Computed values

Within LDA, an isolated sheet of Sn₂SeTe (remark: doubtful) is found to have an electron effective mass of 0.11 electron masses.
Within GFN1-xTB (tight binding), PdNi₃Si₄ (No. 6) (remark: doubtful: it relaxed to a cell whose proportions differ from the given one's by over 8%) is found to have a lowest optical phonon at the zone centre (negative if imaginary) of 72.15 cm⁻¹.
BiSbTe₄ (No. 187) was studied in PBE+D3(BJ), where its density of states within about 0.2 eV of the Fermi level equals 0.676 states/eV per atom.
brookite (titanium dioxide) (-3% [001] uniaxial strain) was studied in GFN1-xTB (tight binding), where its computed smallest direct gap equals 2.068 eV. Measurements on unstrained TiO2 (brookite, Pbca) find a band gap of 3.0 eV.
Within rev-vdW-DF2, Ge2SbBiS5 (P3m1) is found to have a computed band gap of 0.5 eV.
PtNi₃Si₄ (No. 6) was studied in LDA, where its density of states within about 0.2 eV of the Fermi level equals 0.269 states/eV per atom.
Within PET-MAD-S 1.6 (machine-learned potential), CsKHfF₆ (No. 156) is found to have a volume of 18 Å³ per atom.
BaSrIrO₄ (No. 107) was studied in GGA-PBEsol, where its density of states within about 0.2 eV of the Fermi level equals 0.529 states/eV per atom.